Simulation summary

| Crystal | Theory | Remark | Result |
|---|---|---|---|
| Ta₅₀B₃₇Mo₁₃ amorphous alloy | r2SCAN meta-GGA | a learned potential made the glass | mass density ρm 13.19 g/cm^3; average coordination number 11.5; bond length averaged over all bonds 2.679 angstrom; ΔE_form -0.249 eV atom⁻¹ |
| amorphous Bi₂O₃-doped TiO₂ (17.6 mol% Bi₂O₃) | r2SCAN+rVV10 | a learned potential made the glass | mass density ρm 5.693 g/cm^3; elastic modulus (E) 90.0 GPa; cation coordination number (mean) 5.73; bond length averaged over all bonds 2.065 angstrom; ΔE_form -2.80 eV atom⁻¹ |
| a-ZnO-WO₃-GeO₂ (20 mol% WO₃ and 15 mol% GeO₂, balance ZnO) | r2SCAN meta-GGA | a learned potential made the glass | static dielectric constant 11.7 |
| Fe₆₇Ta₂₀Co₁₃ amorphous alloy | r2SCAN meta-GGA | a learned potential made the glass | mass density ρm 10.40 g/cm^3; average coordination number 12.7; bond length averaged over all bonds 2.655 angstrom; ΔE_form 0.103 eV atom⁻¹ |
| a-B₂O₃-Al₂O₃-ZnO (33 mol% Al₂O₃ and 11.3 mol% ZnO, balance B₂O₃) | r2SCAN+rVV10 | a learned potential made the glass | mass density ρm 2.599 g/cm^3; elastic modulus (E) 75.5 GPa; cation coordination number (mean) 3.72; bond length averaged over all bonds 1.614 angstrom; ΔE_form -2.70 eV atom⁻¹ |
| amorphous Ta45Si35Mg20 oxynitride with 40% N | HSE06 hybrid DFT | a learned potential made the glass | calculated band gap Eg including band-tail states 3.34 eV |
| a-GeO₂-Bi₂O₃-BaO (25 mol% Bi₂O₃ and 12.5 mol% BaO, balance GeO₂) | r2SCAN with HSE06's shift | a learned potential made the glass | calculated Tauc optical gap 4.00 eV; RI at 633 nm 2.001 |
| a-SiO₂-Al₂O₃-ZnO (17.6 mol% Al₂O₃ and 9.4 mol% ZnO, balance SiO₂) | r2SCAN meta-GGA | a learned potential made the glass | static dielectric constant 5.26 |
| a-Al₀.₆Si₀.₄O₀.₆₈N₀.₆₈ | r2SCAN with HSE06's shift | a learned potential made the glass | calculated Tauc optical gap 5.11 eV; RI at 633 nm 1.846 |
| a-Si₀.₂₆B₀.₁₃N₀.₄₉H₀.₁₂ (2.639 g/cc) | r2SCAN+rVV10 | a learned potential made the glass | elastic modulus (E) 213 GPa; bond length averaged over all bonds 1.680 angstrom; ΔE_form -0.949 eV atom⁻¹; hydrostatic stress (compression positive) -1.8 GPa |
| amorphous Si28Te72 | r2SCAN meta-GGA | a learned potential made the glass | static dielectric constant 10.6 |
| a-SiO₂-B₂O₃-ZnO (14.3 mol% B₂O₃ and 13.7 mol% ZnO, balance SiO₂) | r2SCAN+rVV10 | a learned potential made the glass | mass density ρm 2.400 g/cm^3; elastic modulus (E) 52.5 GPa; cation coordination number (mean) 3.70; bond length averaged over all bonds 1.604 angstrom; ΔE_form -2.74 eV atom⁻¹ |
| amorphous Sn71Ga15In14 oxide | r2SCAN with HSE06's shift | a learned potential made the glass | calculated Tauc optical gap 2.29 eV; RI at 633 nm 2.066 |
| amorphous Si89Al11 oxynitride with 80% N | r2SCAN with HSE06's shift | a learned potential made the glass | calculated Tauc optical gap 4.79 eV; RI at 633 nm 1.927 |
| amorphous Ti50Hf25La25 oxide | r2SCAN+rVV10 | a learned potential made the glass | mass density ρm 5.952 g/cm^3; elastic modulus (E) 111 GPa; cation coordination number (mean) 6.27; bond length averaged over all bonds 2.156 angstrom; ΔE_form -3.57 eV atom⁻¹ |
| a-Al₂O₃-SiO₂ (41.8 mol% Al₂O₃, balance SiO₂) | r2SCAN with HSE06's shift | a learned potential made the glass | calculated Tauc optical gap 6.14 eV; RI at 633 nm 1.576 |
| amorphous Zn65Ga35 oxide | r2SCAN with HSE06's shift | a learned potential made the glass | RI at 633 nm 1.989 |
| a-ZrO₂-Bi₂O₃-WO₃ (28.6 mol% WO₃ and 14.3 mol% Bi₂O₃, balance ZrO₂) | r2SCAN with HSE06's shift | a learned potential made the glass | calculated Tauc optical gap 3.82 eV; RI at 633 nm 2.146 |
| a-ZnO-Ga₂O₃-Al₂O₃ (17.3 mol% Ga₂O₃ and 16 mol% Al₂O₃, balance ZnO) | r2SCAN+rVV10 | a learned potential made the glass | mass density ρm 4.748 g/cm^3; elastic modulus (E) 101 GPa; cation coordination number (mean) 4.23; bond length averaged over all bonds 1.906 angstrom; ΔE_form -2.12 eV atom⁻¹ |
| a-HfO₂-Nb₂O₅ (30.7 mol% Nb₂O₅, balance HfO₂) | r2SCAN meta-GGA | a learned potential made the glass | static dielectric constant 19.8 |
| a-SiO₂-K₂O-B₂O₃-Li₂O (18.5 mol% K₂O, 10.6 mol% B₂O₃ and 3.3 mol% Li₂O, balance SiO₂) | r2SCAN with HSE06's shift | a learned potential made the glass | calculated Tauc optical gap 6.19 eV; RI at 633 nm 1.460 |
| amorphous Al₂O₃-doped HfO₂ (13.6 mol% Al₂O₃) | r2SCAN meta-GGA | a learned potential made the glass | static dielectric constant 15.8 |
| a-ZrO₂-PbO-TiO₂ (27 mol% PbO and 23 mol% TiO₂, balance ZrO₂) | r2SCAN with HSE06's shift | a learned potential made the glass | calculated Tauc optical gap 3.76 eV; RI at 633 nm 2.291 |
| a-B₀.₅C₀.₁N₀.₄ (2.961 g/cc) | r2SCAN with HSE06's shift | a learned potential made the glass; this method failed a lab check: refractive index | RI at 633 nm 2.453 |
| a-Se₆₀Ge₂₃Si₁₇ | r2SCAN with HSE06's shift | a learned potential made the glass | RI at 1550 nm 2.589 |
| a-SnO₂-ZnO-HfO₂-In₂O₃ (25.4 mol% ZnO, 14.8 mol% HfO₂ and 5.8 mol% In₂O₃, balance SnO₂) | r2SCAN with HSE06's shift | a learned potential made the glass | RI at 633 nm 2.061 |
| a-Si₀.₆₈B₀.₂₂Mg₀.₁O₀.₄₄N₀.₉ | r2SCAN meta-GGA | a learned potential made the glass | static dielectric constant 7.49 |
| a-B₂O₃-Y₂O₃-ZrO₂-SiO₂ (27.8 mol% SiO₂, 20.8 mol% B₂O₃ and 18.1 mol% Y₂O₃, balance ZrO₂) | r2SCAN meta-GGA | a learned potential made the glass | static dielectric constant 12.2 |
| a-Ni₀.₅W₀.₁B₀.₄ | r2SCAN meta-GGA | a learned potential made the glass | mass density ρm 9.367 g/cm^3; average coordination number 11.2; bond length averaged over all bonds 2.327 angstrom; ΔE_form -0.109 eV atom⁻¹ |
| a-Te₄₅Ge₃₀Se₂₅ | r2SCAN with HSE06's shift | a learned potential made the glass; this method failed a lab check: Tauc gap, between like materials | calculated Tauc optical gap 0.741 eV |
| amorphous PbO-doped TiO₂ (8 mol% PbO) | r2SCAN meta-GGA | a learned potential made the glass | static dielectric constant 34.2 |
| Fe₆₉Nb₁₇Si₁₄ amorphous alloy | r2SCAN meta-GGA | a learned potential made the glass | mass density ρm 7.485 g/cm^3; average coordination number 12.5; bond length averaged over all bonds 2.644 angstrom; ΔE_form -0.0164 eV atom⁻¹ |